Computed values

DFT (r2SCAN) run on θ-CuGa2 [P4/mmm], +4.5% biaxial strain in the (001) plane (remark: doubtful) finished: ⟨vF⟩ = 10.69 10⁵ m/s, strain energy = 22.21 meV per atom
MACE-MPA-0 (machine-learned potential) run on Li₂CoMn₃O₈ [R3̄m], under uniaxial strain of +2% in the [112̄0] direction finished: cell volume per atom = 10.2 Å^3/atom
DFT (PBEsol) run on ordered W₀.₅Mo₀.₅N [P6̄m2], +2.4% equibiaxial strain in (0001) finished: length of lattice vector a = 2.900 Å, length of lattice vector c = 22.43 Å, density = 12.52 g/cm³, mean distance to the closest neighbouring atom = 2.174 Å, smallest first-neighbour distance of nitrogen = 2.165 Å, maximum first-shell bond length around nitrogen = 2.202 Å
DFT (r2SCAN) run on ZnBi₂GeO₆ [R3] finished: hole eff. mass (directional harmonic avg.) = 1.758 m₀
DFT (PBEsol) run on BaCdAsF [P4/nmm], under uniaxial strain of +1% in the [001] direction finished: average lateral strain = -0.256 %
MACE-MPA-0 (machine-learned potential) run on ordered SrZr₀.₅Ti₀.₅O₃ [I4/m], +0.75% equibiaxial strain in (001) finished: cell volume per atom = 13.5 Å^3/atom
DFT (PBEsol) run on LaZn [Pm-3m] finished: density of states N(E) averaged over approximately EF ± 0.2 eV = 1.000 states/eV per atom, ⟨vF⟩ = 4.421 10⁵ m/s, Hill shear modulus = 27.27 GPa, isotropic Young's modulus in the Voigt–Reuss–Hill (VRH) scheme = 69.89 GPa, single-crystal elastic constant C11 = 73.98 GPa, single-crystal elastic constant C12 = 42.97 GPa
MACE-MPA-0 (machine-learned potential) run on PdAu6BiIn2 [P3m1] finished: E_f = -0.09 eV atom⁻¹
DFT (PBEsol) run on PtPb [P6₃/mmc] finished: density of states N(E) averaged over approximately EF ± 0.2 eV = 0.482 states/eV per atom, ⟨vF⟩ = 8.005 10⁵ m/s
DFT (PBEsol) run on GeSi3O8 [C2/m] finished: electron effective mass = 0.44 m₀
DFT (PBEsol) run on ordered TiSi₀.₅Ge₀.₅ [P6̄m2], -0.8% equibiaxial strain in (0001) (remark: without LO-TO splitting) finished: maximum zone-center phonon frequency (no LO-TO splitting) = 414 cm^-1
EAM (force field) run on Bh CoPt [P-6m2] finished: Hill shear modulus = 59.61 GPa, isotropic Young's modulus in the Voigt–Reuss–Hill (VRH) scheme = 165.2 GPa, single-crystal elastic constant C11 = 336.4 GPa, single-crystal elastic constant C12 = 225.5 GPa, single-crystal elastic constant C13 = 187.7 GPa, single-crystal elastic constant C33 = 311.5 GPa; vs lab value: CoPt (phase not stated): Young's modulus 196.13 GPa (tempered after quenching, partly ordered)
DFT (PBEsol) run on RuFeBr₆, two-dimensional structure, biaxially strained in plane by +1.6% (remark: doubtful) finished: mean distance to the closest neighbouring atom = 2.479 Å, distance between the outermost atomic planes = 2.810 Å, smallest first-neighbour distance of bromine = 2.473 Å, maximum first-shell bond length around bromine = 2.525 Å
DFT (PBEsol) run on In4GaAs2Sb3 [R3m] finished: length of lattice vector a = 4.430 Å, length of lattice vector c = 54.35 Å, density = 5.630 g/cm³, mean distance to the closest neighbouring atom = 2.674 Å
PBE0@PBE run on HfO2 [P42/nmc], +1.6% biaxial strain in the (001) plane finished: calculated direct band gap = 7.079 eV; vs lab value: unstrained HfO2 (phase not stated): smallest direct gap 5.9 eV
DFT (PBEsol) run on TlRbPb₂I₆ [P4/mmm] (remark: without LO-TO splitting) finished: maximum zone-center phonon frequency (no LO-TO splitting) = 123 cm^-1
DFT (PBEsol) run on ordered In₀.₅Ga₀.₅Se, two-dimensional structure, biaxially strained in plane by +1% finished: electron affinity (EA) = 4.29 eV
DFT (PBEsol) run on PtPdGe₂ [P2₁/m], +3% strain along the [010] axis, no transverse cell relaxation finished: mean distance to the closest neighbouring atom = 2.495 Å, smallest first-neighbour distance of palladium = 2.492 Å, maximum first-shell bond length around palladium = 2.992 Å
PBE+D3(BJ) run on NbPtS₄ [P2/m] finished: cell volume per atom = 18.8 Å^3/atom
MACE-MPA-0+D3(BJ) (machine-learned potential) run on Hf4Ti2SiGeO16 [P-4m2] finished: E_f = -3.26 eV atom⁻¹
revPBE+D3(BJ) run on GaS, sheet, +0.8% uniaxial strain in its plane, at right angles to a shortest lattice vector (remark: without LO-TO splitting) finished: maximum zone-center phonon frequency (no LO-TO splitting) = 369 cm^-1
DFT (PBEsol) run on Mg₄PbP₂Sb₂ [P4/mmm] finished: cell volume per atom = 26.4 Å^3/atom
DFT (r2SCAN) run on ordered Ca₀.₅Sr₀.₅TiO₃ [P4/mmm], at 6 GPa finished: cell volume per atom = 11.4 Å^3/atom
PET-OMat-S (machine-learned potential) run on ordered Hf₀.₅Zr₀.₅NiSi₂ [Pm], +3% equibiaxial strain in (001) finished: cell volume per atom = 14.7 Å^3/atom